* NiZnSn2 (P-3m1): LDA bulk modulus B0 96 GPa